Formula; Symmetry; Case; Functional; Remark; Result
CuNbO3; C2/m, No. 12; +2.4% (001) biaxial strain, out-of-plane dimension fixed; r2SCAN; -; "energy relative to the unstrained structure 6.477 meV atom⁻¹; mean biaxial stress (tension positive) 3.179 GPa"
AgAlS2; P3m1; +1.5% biaxial strain in the (0001) plane; PBEsol; -; "energy relative to the unstrained structure 3.579 meV atom⁻¹; mean biaxial stress (tension positive) 2.156 GPa"
scheelite-type BaMoO4; -; under uniaxial strain of +2.4% in the [100] direction; SevenNet-0 (machine-learned potential); -; "energy relative to the unstrained structure 1.420 meV atom⁻¹; uniaxial stress (tension positive) 1.102 GPa"
ZrS3; P21/m, No. 11; under uniaxial strain of -1% in the [100] direction; GFN1-xTB (tight binding); doubtful: it relaxed to a cell whose proportions differ from the given one's by over 8%; "energy relative to the unstrained structure 0.637 meV atom⁻¹; uniaxial stress (tension positive) -1.113 GPa"
anti-Ruddlesden–Popper Ca4Bi2O; -; +6.75% shear deformation between [001] and [110]; MACE-MPA-0 (machine-learned potential); -; "energy relative to the unstrained structure 11.00 meV atom⁻¹; shear stress τ 1.787 GPa"
Sn2Si7C; R3m, No. 160; +1.5% (0001) biaxial strain, out-of-plane dimension fixed; GFN1-xTB (tight binding); -; "energy relative to the unstrained structure 5.604 meV atom⁻¹; mean biaxial stress (tension positive) 2.788 GPa"
CdAs2; I4122; -3% biaxial strain in the (001) plane; LDA; -; "energy relative to the unstrained structure 8.814 meV atom⁻¹; mean biaxial stress (tension positive) -1.928 GPa"
hexagonal CrSi2; -; under uniaxial strain of +4.5% in the [11-20] direction; r2SCAN; -; "energy relative to the unstrained structure 27.19 meV atom⁻¹; uniaxial stress (tension positive) 15.90 GPa"
Lu2Al2GaN5; R-3m, No. 166; under uniaxial strain of -3.6% in the [1-100] direction; r2SCAN; -; "energy relative to the unstrained structure 13.90 meV atom⁻¹; uniaxial stress (tension positive) -12.36 GPa"
rock-salt SrO; -; (001) biaxial strain, ε = +1.6%; rigid-ion Morse (force field); -; "energy relative to the unstrained structure 4.812 meV atom⁻¹; mean biaxial stress (tension positive) 2.701 GPa"
MgCdSnS3; P3m1, No. 156; +1% (11-20) biaxial strain, out-of-plane dimension fixed; PET-OMat-S (machine-learned potential); -; "energy relative to the unstrained structure 1.864 meV atom⁻¹; mean biaxial stress (tension positive) 1.405 GPa"
BaRh2GaAs; I4mm, No. 107; (100) biaxial strain, ε = -1%; SevenNet-0 (machine-learned potential); -; "energy relative to the unstrained structure 1.009 meV atom⁻¹; mean biaxial stress (tension positive) -0.755 GPa"
ScAlN2; R3m, No. 160; (11-20) biaxial strain, ε = -2%; PBEsol; -; "energy relative to the unstrained structure 9.999 meV atom⁻¹; mean biaxial stress (tension positive) -6.292 GPa"
WC-type WN; -; +2.25% shear deformation between [0001] and [1-100]; PET-OMat-S (machine-learned potential); -; "energy relative to the unstrained structure 1.073 meV atom⁻¹; shear stress τ 1.729 GPa"
thortveitite (Sc2Si2O7); C2/m; +1% uniaxial strain along [001]; rigid-ion Morse (force field); -; "energy relative to the unstrained structure 0.712 meV atom⁻¹; uniaxial stress (tension positive) 1.948 GPa"
10H-SiC; P3m1; +0.5% uniaxial strain along [0001]; SevenNet-l3i5 (machine-learned potential); -; "energy relative to the unstrained structure 0.347 meV atom⁻¹; uniaxial stress (tension positive) 2.097 GPa"
Al2S2IBr; Cm, No. 8; +2.4% shear deformation between [010] and [100]; PET-OMat-S+D3(BJ) (machine-learned potential); -; "energy relative to the unstrained structure 0.458 meV atom⁻¹; shear stress τ 0.220 GPa"
baddeleyite-type TiO2; P21/c, No. 14; +3% shear deformation between [100] and [010]; r2SCAN; -; "energy relative to the unstrained structure 3.376 meV atom⁻¹; shear stress τ 3.726 GPa"
ZrNbV4; F-43m; +1% uniaxial strain along [111], other dimensions held; PET-OMAD-S (machine-learned potential); -; "energy relative to the unstrained structure 0.757 meV atom⁻¹; uniaxial stress (tension positive) 1.647 GPa"
HfZr2N; C2; +1% uniaxial strain along [100], other dimensions held; MACE-MPA-0 (machine-learned potential); -; "energy relative to the unstrained structure 1.254 meV atom⁻¹; uniaxial stress (tension positive) 2.216 GPa"
Mg2Zn3SSe4; R3m, No. 160; +1.6% (10-10) biaxial strain, out-of-plane dimension fixed; r2SCAN; -; "energy relative to the unstrained structure 5.112 meV atom⁻¹; mean biaxial stress (tension positive) 2.111 GPa"
Zn3Ga2Se6; R3; +2% uniaxial strain along [0001], other dimensions held; PBEsol; -; "energy relative to the unstrained structure 2.956 meV atom⁻¹; uniaxial stress (tension positive) 1.990 GPa"
Ca3SiO; Imma, No. 74; under uniaxial strain of -1.2% in the [010] direction; PBEsol; -; "energy relative to the unstrained structure 1.089 meV atom⁻¹; uniaxial stress (tension positive) -1.484 GPa"
CsKAg2ZrS4; P2, No. 3; (010) biaxial strain, ε = +1.2%; r²SCAN+D3(BJ)-ATM; -; "energy relative to the unstrained structure 1.403 meV atom⁻¹; mean biaxial stress (tension positive) 0.662 GPa"